Compound	Space group	Theory	Ir–P nearest-neighbor distance [Å]	Ba–P nearest-neighbor distance [Å]
BaIr<sub>2</sub>P<sub>2</sub>	C2/c, No. 15	r2SCAN meta-GGA	2.29	3.17